Task: estimate the HSE06 result for Ga$_{2}$BN$_{2}$As (Imm2, no. 44).
Answer: computed band gap 1.6 eV

Task: estimate the GFN1-xTB (tight binding) result for SnSi5 (I-4m2).
Answer: elastic constant C44 42.13 GPa, Poisson's ratio (Hill average) 0.305, Vickers hardness (empirical estimate) 5.485 GPa, longitudinal speed of sound in a polycrystal 6.502 km/s, transverse speed of sound in a polycrystal 3.442 km/s and elastic Debye temperature 400.5 K